formula & symmetry & case & method & result & experimental value \\
\hline
Fr2ZnF4 & I4/mmm & - & PBEsol & frequency of the lowest Γ-point optical mode (negative values denote imaginary frequencies) 46.63 cm^-1; average high-frequency dielectric constant 2.774; polarization-averaged long-wavelength refractive index 1.665; optical birefringence (extraordinary minus ordinary) -0.010 & - \\
trigonal GeHf$_{2}$Te$_{3}$ & P-3m1 & - & optB88-vdW & frequency of the lowest Γ-point optical mode (negative values denote imaginary frequencies) -26.00 cm^-1 & - \\
tetragonal Fe$_{2}$CrCSn & P4/mmm & under uniaxial strain of -3% in the [001] direction & PBEsol & frequency of the lowest Γ-point optical mode (negative values denote imaginary frequencies) 127.6 cm^-1 & - \\
CaO2 & Immm & - & PBEsol & frequency of the lowest Γ-point optical mode (negative values denote imaginary frequencies) 222.7 cm^-1; average high-frequency dielectric constant 3.304; polarization-averaged long-wavelength refractive index 1.818 & CaO2 (tetragonal, I4/mmm): refractive index 1.895 (at 589 nm) \\
rhombohedral cadmium platinum fluoride (CdPtF$_{6}$) & R-3 & - & PET-OMat-S (machine-learned potential) & frequency of the lowest Γ-point optical mode (negative values denote imaginary frequencies) 107.0 cm^-1 & - \\
triclinic lutetium scandium tungsten oxide (Lu$_{5}$ScWO$_{12}$) & P1 & cell parameters taken from YLu$_{5}$WO$_{12}$ & r²SCAN & frequency of the lowest Γ-point optical mode (negative values denote imaginary frequencies) 79.07 cm^-1; average high-frequency dielectric constant 4.413; polarization-averaged long-wavelength refractive index 2.101 & - \\
tetragonal hafnium titanium gallium boride (HfTi$_{2}$GaB) & P4/mmm & - & r²SCAN & frequency of the lowest Γ-point optical mode (negative values denote imaginary frequencies) 105.8 cm^-1 & - \\
C15 LaCo$_{2}$ & - & - & SevenNet-0 (machine-learned potential) & frequency of the lowest Γ-point optical mode (negative values denote imaginary frequencies) 78.55 cm^-1 & - \\